Calculated properties

Compound, Symmetry, Case, Theory, Remark, Result
gas-phase dissociation SeH(OMe) → Se(OMe) + H, -, -, B2GP-PLYP-D3(BJ)//ωB97X-D3(BJ), not checked against measurements, bond dissociation energy D_0 2.85 eV
amorphous Al2O3 film surface with an areal OH density of 7.2/nm², -, "reaction [C2H5O]* + Mo(cht)(CO)3 → [C2H5O]Mo(cht)(CO)2* + CO (Mo(cht)(CO)3 = tricarbonyl(cycloheptatriene)molybdenum) at a full inhibitor layer of ethanol (bound by EtOH + OH* → C2H5O* + H2O; 5.4 per nm²), 1.11 nm² supercell", ωB97M-V//r²SCAN+rVV10, not checked against measurements; a spectator ligand has slipped on or left its metal; an unconfirmed saddle; one patch of a glass that a learned potential made; the slab has a lower form, transition-state energy relative to the separated reactants 1.51 eV; activation barrier from the adsorbed state 2.28 eV
an isolated pair of neutral Ne and Cr atoms, -, "lowest electronic state found, relative to the separate atoms", scalar-relativistic r²SCAN, not checked against measurements, interatomic potential at 2.6 Å 0.115 eV; interatomic potential at 2.8 Å 0.061 eV
fluorinated m-HfO2(-111) (18.3 F/nm²), -, "one impact of a neutral 15 eV Ar atom, incident along the normal, aimed at a point 0.1 Å from the middle of the widest gap between the top atoms, on a line that passes 1.73 Å from F 1.0 Å above the top and 1.85 Å from F 0.3 Å above the top, slab at 0 K", PBEsol on r²SCAN geometries, "not checked against measurements; one trajectory, not a mean; too near zero to tell its sign", "total-energy difference, final state (relaxed slab, departed species at rest) minus initial state (undisturbed slab, free projectile) 0.01 eV"
trigonal silicon dioxide, No. 152, "low-quartz structure, shear plane (10-11), shear direction [-12-10], all other stresses zero", r2SCAN, "the indices depend on the axes' setting, which may be turned 180° about c from the usual one", shear-induced dilatation at 36.4% shear strain -9.4 %; shear-induced dilatation at 38.5% shear strain -10.0 %; shear-induced dilatation at 42% shear strain -13.3 %
pair of neutral Mo and Pt atoms in vacuum, -, lowest unrestricted SCF solution located, scalar-relativistic MP2, unlike r2SCAN's, net number of unpaired electrons at 1.8 Å 2
gaseous ReO3(OH), -, name: hydroxotrioxorhenium, ωB97X-D3(BJ), -, minimum Re–O distance between central atom and ligand 1.690 Å; longest center-to-ligand Re–O distance 1.866 Å; O-Re-O bond angle (min.) 107 degrees; largest ∠O–Re–O 110 degrees
filled beta-Mn-type Mo3NPt2, -, r2SCAN-relaxed structure, PBEsol, -, "specific Sharvin conductance, (001) plane 0.120 ×10¹⁵ S/m²; specific Sharvin conductance, (110) plane 0.116 ×10¹⁵ S/m²; specific Sharvin conductance, (111) plane 0.119 ×10¹⁵ S/m²"
surface step CH2CN* + O* → CHCN* + OH* on the (0001) face of cobalt, -, -, optB88-vdW//rev-vdW-DF2, the same calculation in rev-vdW-DF2 missed its lab check, activation energy E_a (reference: reactants adsorbed separately) 1.28 eV
monoclinic (P21/c) HfO2 with Y on 3.12% of the cation sites and Ta on 3.12% of the cation sites, -, "stress-free, one quasi-random Hf30YTaO64 cell", r2SCAN, not checked against measurements, energy referenced to the polar Pca21 structure -57.8 meV per formula unit
amorphous InGaZnO4 of low density (5.53 g/cm³), -, "In atom (with a share of the trapped electrons; neighbours O at 2.09, 2.23, 2.31 and 2.42 Å; nearest metal Zn at 2.79 Å; 1.69 Å from the defect) at an O vacancy holding one H (charge -1; as H on metal; the missing O was bonded to 2 In and 1 Zn; nearest metals Zn at 1.7 Å, In at 1.7 Å, In at 2.3 Å, Zn at 3.2 Å and In at 3.3 Å)", r²SCAN ΔSCF, "not checked against measurements; a learned potential made the glass; metals trap two of the electrons, and in HSE06 such forms are almost never as stable as charge +1; without the cell's charged background, about 0.2 eV higher per unit of positive charge", ΔBE(In 3d) relative to the In mean in the defect-free film -0.54 eV
the gas-phase dissociation Rh(C2H4)(CO) → Rh(C2H4) + CO, -, -, CCSD(T)//ωB97X-D3(BJ), not checked against measurements, bond dissociation energy D_0 1.70 eV